Calculated properties

Task: estimate the transition-state theory on RPBE result for isolated Ta_ad on Au(111) (biaxial tension, ε = 1.5%) (remark: not checked against measurements; the adatom is metastable, as it's lower once it enters or rearranges the surface; the prefactor is assumed, and may be tenfold off; only a scale, as the barrier is under 3 kT).
Answer: hopping rate per path in the easiest direction at 250 °C 1e+12 s⁻¹ and hopping rate per path in the easiest direction at 400 °C 2.3e+12 s⁻¹

Q: What does transition-state theory on rev-vdW-DF2 with r2SCAN+rVV10's prefactor give for a single Al atom adsorbed on clean ZrN(100) (remark: the same calculation in r2SCAN+rVV10 missed its lab check on barriers; the program warned about an electronic state)?
A: The hopping rate per path in the easiest direction at 25 °C is 1.8e-05 s⁻¹, the hopping rate per path in the easiest direction at 100 °C is 0.062 s⁻¹, the hopping rate per path in the easiest direction at 250 °C is 660 s⁻¹ and the hopping rate per path in the easiest direction at 400 °C is 110000 s⁻¹.

Q: What does transition-state theory on PBEsol with r2SCAN+rVV10's prefactor give for a lone Al adatom on 3% biaxially compressed Cu(110) (remark: not checked against measurements; the adatom is metastable, as it's lower once it enters or rearranges the surface; the prefactor is assumed, and may be tenfold off; only a scale, as the barrier is under 3 kT)?
A: The hopping rate per path in the easiest direction at 400 °C is 5.7e+11 s⁻¹.

Q: What does transition-state theory on rev-vdW-DF2 with r2SCAN+rVV10's prefactor give for a single Al adatom on bare TaC(100) (remark: the same calculation in r2SCAN+rVV10 missed its lab check on barriers)?
A: The hopping rate per path in the easiest direction at 25 °C is 1.1e+06 s⁻¹, the hopping rate per path in the easiest direction at 100 °C is 2.1e+07 s⁻¹, the hopping rate per path in the easiest direction at 250 °C is 6.1e+08 s⁻¹ and the hopping rate per path in the easiest direction at 400 °C is 4e+09 s⁻¹.

Task: estimate the transition-state theory on PBEsol with r2SCAN+rVV10's prefactor result for a lone Ti adatom on 1.5% biaxially compressed Ag(111) (remark: not checked against measurements; only a scale, as the barrier is under 3 kT).
Answer: hopping rate per path in the easiest direction at 25 °C 7.3e+11 s⁻¹, hopping rate per path in the easiest direction at 100 °C 8.6e+11 s⁻¹, hopping rate per path in the easiest direction at 250 °C 1e+12 s⁻¹ and hopping rate per path in the easiest direction at 400 °C 1.2e+12 s⁻¹

Q: What does transition-state theory on r2SCAN+rVV10 give for a single Sn adatom on 4H-SiC(0001) with one H bonded to each top Si atom (remark: this method missed its lab check on barriers; only a scale, as the barrier is under 3 kT)?
A: The hopping rate per path in the easiest direction at 400 °C is 3.9e+10 s⁻¹.

Q: What does transition-state theory on RPBE with r2SCAN+rVV10's prefactor give for a lone Al adatom on 1.5% biaxially compressed Ru(0001) (remark: not checked against measurements; only a scale, as the barrier is under 3 kT)?
A: The hopping rate per path in the easiest direction at 400 °C is 3e+11 s⁻¹.

Task: estimate the transition-state theory on RPBE with rev-vdW-DF2's prefactor result for an isolated Zr adatom on the clean (001) surface of tetragonal β-Mo2N-type W2N (remark: the same calculation in r2SCAN+rVV10 missed its lab check on barriers; the surface is metastable, as it has a lower form).
Answer: hopping rate per path in the easiest direction at 25 °C 0.00020 s⁻¹, hopping rate per path in the easiest direction at 100 °C 0.33 s⁻¹, hopping rate per path in the easiest direction at 250 °C 1600 s⁻¹ and hopping rate per path in the easiest direction at 400 °C 170000 s⁻¹